cubic GaN (110)/tetragonal BaSrTi2O6 (100) [perovskite (110)] junction by r2SCAN+rVV10 => separation work 1.87 J/m2, smallest cross-interface atomic separation 1.88 Å, interface dipole potential 1.00 eV
cubic TiN (100)/orthorhombic GeSe (100) junction by r2SCAN+rVV10 => smallest cross-interface atomic separation 2.83 Å, interface dipole potential -0.979 eV
La3CuGe3 (Imm2) by DFT (r2SCAN) => V/N 25.0 Å³ per atom
I-4 Cu2ZnSnS4(001) on I4/mmm SrO2(001) by r2SCAN+rVV10 with HSE06 band edges => valence band offset Ev(Cu2ZnSnS4) − Ev(SrO2) 1.33 eV, conduction band offset Ec(Cu2ZnSnS4) − Ec(SrO2) -2.05 eV